DFT results

optB86b-vdW predicts that a heterobilayer of antiparallel GaSe-type AlS stacked on PtS₂ in the AbC BaaB configuration (stacking listed bottom to top, anions in uppercase, layers strained to a common in-plane lattice constant) (remark: not checked against measurements) has a VBM relative to the vacuum level above of -6.072 eV and an E_CBM − E_vac (top side) of -4.575 eV.

LDA gives a bilayer of H-MoSeTe (Se-Mo-Te from the bottom) on H-MoSeTe (Te-Mo-Se from the bottom) in AbA BaB stacking (site order: bottom to top, uppercase = anion) (remark: not checked against measurements) a VBM relative to the vacuum level above of -4.345 eV and an E_CBM − E_vac (top side) of -3.805 eV.

HSE06 on r²SCAN+rVV10 geometries gives a bilayer of HfSSe (S-Hf-Se from the bottom) on HfS2 in AbC AbC stacking (sites lettered from the bottom, anions in capitals, strained to a common lattice) (remark: not checked against measurements) an energy of the valence band top at the Gamma point measured from the vacuum level above of -6.286 eV, a wavefunction weight on layer 1 from the bottom at the valence band edge E_v of 0.00 %, a wavefunction weight on layer 2 from the bottom at the valence band edge E_v of 100 %, a CBM at M vs. vacuum (top surface) of -4.934 eV, a layer-projected weight of the conduction band minimum (CBM) on layer 1 from the bottom of 80 % and a layer-projected weight of the conduction band minimum (CBM) on layer 2 from the bottom of 20 %.

optB86b-vdW gives a bilayer of ZrSSe (S-Zr-Se from the bottom) on SnS2 in AbC AcB stacking (sites lettered from the bottom, anions in capitals, strained to a common lattice) (remark: not checked against measurements) a VBM relative to the vacuum level above of -5.920 eV and an E_CBM − E_vac (top side) of -5.504 eV.

HSE06 on r²SCAN+rVV10 geometries gives a parallel bilayer of CdI2-type CaBr2 in AbC BcA stacking (sites lettered from the bottom, anions in capitals) (remark: not checked against measurements) an E_VBM − E_vac (top-side vacuum, k at 0.20 of Γ→K) of -8.276 eV, a wavefunction weight on layer 1 from the bottom at the valence band edge E_v of 50 %, a wavefunction weight on layer 2 from the bottom at the valence band edge E_v of 50 %, a CBM at M vs. vacuum (top surface) of -2.182 eV, a layer-projected weight of the conduction band minimum (CBM) on layer 1 from the bottom of 50 % and a layer-projected weight of the conduction band minimum (CBM) on layer 2 from the bottom of 50 %.

optB86b-vdW gives a bilayer of GaSe-type Ga2SeTe (Te-Ga-Ga-Se from the bottom) on SnSe2 in AbC AccA stacking (stacking listed bottom to top, anions in uppercase, layers strained to a common in-plane lattice constant) (remark: not checked against measurements; rough, as the gap is nearly or fully closed) a VBM relative to the vacuum level above of -5.377 eV and an E_CBM − E_vac (top side) of -5.377 eV.

HSE06 on r²SCAN+rVV10 geometries gives a bilayer of GaSe-type GaInSe2 (Se-Ga-In-Se from the bottom) on SnSe2 in AbC BaaB stacking (stacking listed bottom to top, anions in uppercase, layers strained to a common in-plane lattice constant) (remark: not checked against measurements) an E_VBM − E_vac (top-side vacuum, k at 0.25 of Γ→K) of -6.490 eV, a wavefunction weight on layer 1 from the bottom at the valence band edge E_v of 14 %, a wavefunction weight on layer 2 from the bottom at the valence band edge E_v of 86 %, a CBM at M vs. vacuum (top surface) of -5.418 eV, a layer-projected weight of the conduction band minimum (CBM) on layer 1 from the bottom of 99 % and a layer-projected weight of the conduction band minimum (CBM) on layer 2 from the bottom of 1 %.

LDA predicts that a bilayer of MoSiGeN4 (N-Si-N-Mo-N-Ge-N from the bottom) in AbBcBbA CbBaBbC stacking (site order: bottom to top, uppercase = anion) (remark: not checked against measurements) has a VBM relative to the vacuum level above of -5.904 eV and an E_CBM − E_vac (top side) of -5.057 eV.